First-principles data

ordered FeSe0.5S0.5 in P4mm, #99, at 300 K; r²SCAN+rVV10; percentage ratio of third-order to harmonic forces under classical thermal sampling 21; four-phonon share of heat-carrying phonon scattering in per cent 32; percentage of lattice thermal conductivity from wave-like tunnelling 1
Ba2MgP2 in Ibam, at 600 K; r²SCAN+rVV10; percentage ratio of third-order to harmonic forces under classical thermal sampling 26; four-phonon share of heat-carrying phonon scattering in per cent 14; percentage of lattice thermal conductivity from wave-like tunnelling 17
MnGa2MoO6 in C2/c, #15, at 300 K; r²SCAN+U; percentage ratio of third-order to harmonic forces under classical thermal sampling 16; four-phonon share of heat-carrying phonon scattering in per cent 4; percentage of lattice thermal conductivity from wave-like tunnelling 4
spinel ZnCr2Se4, at 300 K; r2SCAN; percentage ratio of third-order to harmonic forces under classical thermal sampling 17; four-phonon share of heat-carrying phonon scattering in per cent 5; percentage of lattice thermal conductivity from wave-like tunnelling 2
ordered Hf0.25Zr0.75O2 in P-1, #2, at 600 K; r2SCAN; percentage ratio of third-order to harmonic forces under classical thermal sampling 17; four-phonon share of heat-carrying phonon scattering in per cent 7; percentage of lattice thermal conductivity from wave-like tunnelling 19
Cs3LaY2S6 in C2/m, #12, at 300 K; r²SCAN+rVV10; percentage ratio of third-order to harmonic forces under classical thermal sampling 19; four-phonon share of heat-carrying phonon scattering in per cent 10; percentage of lattice thermal conductivity from wave-like tunnelling 5
IrSbTe in P213, #198, at 300 K; r2SCAN; percentage ratio of third-order to harmonic forces under classical thermal sampling 12; four-phonon share of heat-carrying phonon scattering in per cent 4; percentage of lattice thermal conductivity from wave-like tunnelling 0.00
ordered GaSb0.5P0.5 in P-4m2, #115, at 300 K; r²SCAN+rVV10; percentage ratio of third-order to harmonic forces under classical thermal sampling 17; four-phonon share of heat-carrying phonon scattering in per cent 13; percentage of lattice thermal conductivity from wave-like tunnelling 0.00